According to DFT (PBEsol), diffusion of the interstitial N along the coincidence interface of C54 TiSi2(001) with Ta-terminated WC-type TaN(0001) (7:19 surface cell match, 4.2° rotation, TaN strained by -1.2% and -1.8%, a < b < c setting) (remark: the same calculation in r2SCAN missed its lab check; an idealized interface; not relaxed in its magnetic state) has a segregation energy referenced to the identical defect in bulk TiSi2 (negative values favor segregation) of -2.39 eV.
At the RPBE on r²SCAN geometries level, Cd diffusion via vacancies in tetragonal dititanium nitride (space group P42/mnm, #136) (on the Ti sublattice, in a pair with one Ti vacancy) (remark: the same calculation in r2SCAN missed its lab check) shows an activation energy for diffusion with a frozen-in vacancy concentration of 1.26 eV.
At the rev-vdW-DF2 level, an ordered monolayer of the thiol C8H18S (R-SH → RS* + ½ H2, R = octyl) on bare WC(0001), ending in W (surface density 4.55 molecules per nm², 1 in each cell) shows a n(gauche) for the tail bonds of 0 per cell, a mean molecule–substrate bond count of 3 per molecule and an average S–W bond length (molecule–surface) of 2.50 Å.
At the r²SCAN+rVV10 level, a single Co atom adsorbed on the H-passivated Si(100)-2×1 surface with one H per dimer atom (remark: the saddle lies beneath the surface) shows a minimum adatom–Si distance at the TS of the lowest-barrier hop of 2.19 Å and a h_TS of the easiest hop (zero at the clean surface's outermost atom) of -2.34 Å.
According to r2SCAN meta-GGA, a Zn atom (bonded to 4 O; 3.39 Å from the defect) at interstitial H (charge -1; as H on metal; nearest metals Zn at 1.7 Å, Ga at 1.7 Å, Zn at 2.7 Å, Zn at 3.0 Å and Zn at 3.1 Å) in a-GaZnO (Ga:Zn = 1:2) (remark: not checked against measurements; a learned potential made the glass; usually not the lowest form at this charge; without the cell's charged background, about 0.2 eV higher per unit of positive charge; with the core hole its sign may differ) has a Zn 1s binding energy shift in the initial-state approximation, relative to the Zn mean in the pristine film of -0.38 eV and a defect-induced initial-state shift in the Zn 1s binding energy of the same atom of 0.26 eV.
At the r²SCAN+rVV10 level, a gain peak (mostly the antisymmetric C-H stretch of CH3 bonded to N; the lower in wavenumber of 2 such) in the infrared difference spectrum (after less before, reacting groups only, field normal to the surface, 20 cm-1 line width) of the step Ge-H* + SiMe3(NMe2) → Ge-NMe2* + SiHMe3 on H-terminated Ge(100)-(2×1) (one H per dimer atom) (lateral cell size 1.3 nm²) (remark: not checked against measurements; the product may have lower forms) shows an IR intensity gain per cell, expressed as a single line of equal peak height of 9.1 km/mol.
At the r²SCAN on HSE06 geometries level, the Zn_{Ga}-Mg_{Ga} complex in hexagonal gallium nitride (charge 0, spin 1, about Cs symmetry, nucleus: Ga with 4 N at 1.94 to 1.95 Å, 4.91 Å from the atom with the most spin, mean of 2 alike) (remark: probably depends on the cell's size) shows a spin-up minus spin-down electron count in the atom's Voronoi cell of 0.001 electrons.
At the r²SCAN-D4//ωB97X-D3(BJ) level, the reactant complex of the gas-phase oxidative addition Rh(hfac)(CO) + CH3OH → RhH(CH3O)(hfac)(CO) (singlet; hfac: hexafluoroacetylacetonate) (remark: not checked against measurements) shows a H_rel (298 K, separated reactants as zero) of -133.4 kJ mol⁻¹.